Calculated properties

formula  system  theory  remark  average ICOHP of the F-Si bonds for added F coordinated to 1 Si [eV]  mean fluorine–silicon bond order (ICOBI) for added fluorine bound to 1 Si
β-Si3N4(10-10) (4.5 NH2/nm², 4.5 NH/nm²) after uptake of 0.8 HF/nm²  lateral cell area of 1.32 nm²  r²SCAN+rVV10  from a provisional projection  -8.14  0.59